* NiCp(NO) adsorbed on Al-terminated Ni2Al3(10-11): rev-vdW-DF2 (remark: some starts fell apart, so it may be short-lived) shortest Ni–Al bond length between adsorbate and surface 2.33 angstrom, shortest N–Al bond length between adsorbate and surface 1.87 angstrom, shortest O–Al bond length between adsorbate and surface 1.79 angstrom, longest Ni-C bond length in the adsorbate 2.21 angstrom, r_max(C–C), adsorbate-internal bonds 1.44 angstrom, Ni–N bond length in the adsorbate 1.85 angstrom